## ZrMn6Sn4Ge2 (P6/mmm)
r²SCAN results
unsigned quadrupole coupling constant (QCC) of Mn: 34.2 MHz
highest pure quadrupole resonance frequency of manganese: 9.40 MHz
zz component of the Ge electric-field-gradient tensor in its principal axis system: -7.91 ×10²¹ V/m²
(Vxx − Vyy)/Vzz at the Ge site: 0.00
unsigned quadrupole coupling constant (QCC) of Ge: 37.5 MHz
highest pure quadrupole resonance frequency of germanium: 6.24 MHz

## VRh3Zn2 (P4/mmm)
r²SCAN results
optical reflectivity R at 450 nm: 58 %
optical reflectivity R at 550 nm: 59 %
optical reflectivity R at 633 nm: 56 %
optical reflectivity R at 650 nm: 56 %